First-principles data

When scission of surface-bound Ti(C6H6)2(NH3) into surface-bound Ti(C6H6)2 and NH3 on the N/Ti termination of TiN(100) is calculated with harmonic transition-state theory on optB88-vdW//rev-vdW-DF2 (remark: the same calculation in rev-vdW-DF2 missed its lab check on barriers), the log10 of the forward rate constant in s⁻¹ (200 °C) is 11.2, the log10 of the forward rate constant in s⁻¹ (300 °C) is 11.4, the log10 of the forward rate constant in s⁻¹ (400 °C) is 11.6 and the log10 of the backward rate constant in s⁻¹ (300 °C, per site at unit coverages) is 3.4. When CH3CH(CH3)CH3(ads) → CH3C(CH3)CH3(ads) + H(ads) on Al-terminated NiAl(100) is calculated with harmonic transition-state theory on rev-vdW-DF2 (remark: this method missed its lab check on barriers), the log10 of the forward rate constant in s⁻¹ (200 °C) is 0.6, the log10 of the forward rate constant in s⁻¹ (300 °C) is 2.6, the log10 of the forward rate constant in s⁻¹ (400 °C) is 4.0, the log10 of the backward rate constant in s⁻¹ (300 °C, per site at unit coverages) is -1.1 and the log10 of the reaction probability per collision from the gas (300 °C) is -9.4.